DFT results

| Formula | Symmetry | Case | Theory | Remark | Result |
|---|---|---|---|---|---|
| GaAlSb$_{2}$ | P-4m2, No. 115 | substitutional nickel on the gallium site, an ordered alloy, with the pure elements as reservoirs | rev-vdW-DF2 with HSE06 band edges | not checked against measurements | formation energy ΔE$_{f}$ with the Fermi level at the center of the bandgap 1.36 eV; preferred defect charge q with the electron chemical potential at mid-gap -1 e |
| Aurivillius-phase strontium bismuth tantalum oxide | Cmc2$_{1}$, No. 36 | substitutional sodium on the strontium site, with the pure elements as reservoirs | r²SCAN with HSE06 band edges | not checked against measurements | formation energy ΔE$_{f}$ with the Fermi level at the center of the bandgap 3.75 eV; preferred defect charge q with the electron chemical potential at mid-gap -1 e |
| InAlP$_{2}$ | P-4m2, No. 115 | substitutional boron on the aluminum site, with the pure elements as reservoirs | DFT-HSE06 | not checked against measurements | formation energy ΔE$_{f}$ with the Fermi level at the center of the bandgap 2.31 eV; preferred defect charge q with the electron chemical potential at mid-gap 0.00 e; formation energy in the 0 charge state with the Fermi level at the valence band maximum 2.31 eV |
| orthorhombic Sb2Se3 | Pnma | Te on Se's site, on the 4c site with 3 Sb neighbours at a mean 2.87 Å, with the pure elements as reservoirs | r²SCAN+rVV10 with HSE06 band edges | not checked against measurements | formation energy ΔE$_{f}$ with the Fermi level at the center of the bandgap 0.44 eV; preferred defect charge q with the electron chemical potential at mid-gap 0.00 e |
| Ge4SeS3 | P-1 | C on Se's site, an ordered alloy, with the pure elements as reservoirs | r²SCAN+rVV10 with HSE06 band edges | not checked against measurements | formation energy ΔE$_{f}$ with the Fermi level at the center of the bandgap 3.10 eV; preferred defect charge q with the electron chemical potential at mid-gap -2 e |
| InAl$_{3}$P$_{4}$ | P-43m, No. 215 | substitutional iridium on the indium site, an ordered alloy, with the pure elements as reservoirs | DFT-HSE06 | a hybrid suits this metal reservoir poorly; not checked against measurements | formation energy ΔE$_{f}$ with the Fermi level at the center of the bandgap 1.89 eV; preferred defect charge q with the electron chemical potential at mid-gap 0.00 e; formation energy in the +2 charge state with the Fermi level at the valence band maximum 0.62 eV; formation energy in the +1 charge state with the Fermi level at the valence band maximum 0.94 eV; formation energy in the 0 charge state with the Fermi level at the valence band maximum 1.89 eV; formation energy in the -1 charge state with the Fermi level at the valence band maximum 3.28 eV |
| galena (lead sulphide) | - | substitutional barium on the lead site, with the pure elements as reservoirs | r²SCAN+rVV10 with HSE06 band edges | not checked against measurements | formation energy ΔE$_{f}$ with the Fermi level at the center of the bandgap -3.42 eV; preferred defect charge q with the electron chemical potential at mid-gap 0.00 e |
| YAG (Y3Al5O12) | Ia-3d | Re on Y's site, with the pure elements as reservoirs | r²SCAN with HSE06 band edges | not checked against measurements | formation energy ΔE$_{f}$ with the Fermi level at the center of the bandgap 9.05 eV; preferred defect charge q with the electron chemical potential at mid-gap 1 e |
| In$_{3}$AlAs$_{4}$ | P-43m, No. 215 | substitutional manganese on the indium site, an ordered alloy, with the pure elements as reservoirs | r²SCAN+rVV10 with HSE06 band edges | not checked against measurements | formation energy ΔE$_{f}$ with the Fermi level at the center of the bandgap 0.59 eV; preferred defect charge q with the electron chemical potential at mid-gap -1 e |
| BiSbTe3 | P2/m | interstitial Cu, an ordered alloy, with the pure elements as reservoirs | DFT-HSE06 | an unsure finite-size correction; a lower state may be missing; not checked against measurements | formation energy ΔE$_{f}$ with the Fermi level at the center of the bandgap 0.26 eV; preferred defect charge q with the electron chemical potential at mid-gap 1 e; formation energy in the +1 charge state with the Fermi level at the valence band maximum -0.06 eV |
| Ga$_{7}$AlAs$_{8}$ | F-43m, No. 216 | substitutional silver on the gallium site, an ordered alloy, on the 24g site with 4 As neighbours at a mean 2.46 Å, with the pure elements as reservoirs | r²SCAN with HSE06 band edges | not checked against measurements | formation energy ΔE$_{f}$ with the Fermi level at the center of the bandgap 2.34 eV; preferred defect charge q with the electron chemical potential at mid-gap -2 e |
| Zn$_{4}$SeS$_{3}$ | P-43m, No. 215 | substitutional chromium on the zinc site, an ordered alloy, with the pure elements as reservoirs | DFT-HSE06 | a hybrid suits this metal reservoir poorly; not checked against measurements | formation energy ΔE$_{f}$ with the Fermi level at the center of the bandgap 0.65 eV; preferred defect charge q with the electron chemical potential at mid-gap 0.00 e; formation energy in the +1 charge state with the Fermi level at the valence band maximum -0.08 eV; formation energy in the 0 charge state with the Fermi level at the valence band maximum 0.65 eV; formation energy in the -1 charge state with the Fermi level at the valence band maximum 3.15 eV |
| alpha-antimony tritelluride | - | substitutional calcium on the antimony site, with the pure elements as reservoirs | DFT-HSE06 | an unsure finite-size correction; not checked against measurements | formation energy ΔE$_{f}$ with the Fermi level at the center of the bandgap -3.29 eV; preferred defect charge q with the electron chemical potential at mid-gap -1 e; formation energy in the -1 charge state with the Fermi level at the valence band maximum -3.06 eV |
| GaAl$_{3}$P$_{4}$ | P-43m, No. 215 | fluorine in an interstitial position, an ordered alloy, with the pure elements as reservoirs | rev-vdW-DF2 with HSE06 band edges | a lower state may be missing; not checked against measurements | formation energy ΔE$_{f}$ with the Fermi level at the center of the bandgap -2.60 eV; preferred defect charge q with the electron chemical potential at mid-gap -1 e |
| tetraboron carbide | Cm, No. 8 | manganese in an interstitial position, with the pure elements as reservoirs | r²SCAN with HSE06 band edges | a lower state may be missing; not checked against measurements | formation energy ΔE$_{f}$ with the Fermi level at the center of the bandgap 4.06 eV; preferred defect charge q with the electron chemical potential at mid-gap 0.00 e |
| WO3 | P21/c | Bi on W's site, with the pure elements as reservoirs | rev-vdW-DF2 with HSE06 band edges | not checked against measurements | formation energy ΔE$_{f}$ with the Fermi level at the center of the bandgap 7.64 eV; preferred defect charge q with the electron chemical potential at mid-gap -1 e |